## K2MgPu3O12 in P-1
r2SCAN+U results
Mg quadrupolar coupling magnitude: 2.62 MHz
highest pure quadrupole resonance frequency of magnesium: 0.704 MHz